Task: estimate the r²SCAN result for LaYCN2O2 (P3m1) (P = 5 GPa).
Answer: lowest optical phonon at the zone centre (negative if imaginary) 102.8 cm⁻¹

Q: What does PBEsol+D3 give for MgZnS2 (I-42d)?
A: The formation energy is -1.25 eV per atom.

Q: What does GGA-PBEsol give for CdInNO (Pmc21) (remark: without LO-TO splitting)?
A: The highest zone-center phonon frequency is 584 cm⁻¹.

Q: What does GGA-PBEsol give for ordered Hg0.25Mg0.75S0.5Te0.5 (Cm)?
A: The density is 4.401 g/cm³, the mean distance to the nearest neighbour is 2.570 Å, the lattice constant a is 7.438 Å, the lattice constant b is 4.295 Å, the lattice constant c is 14.22 Å and the β of the conventional cell is 100.0 °.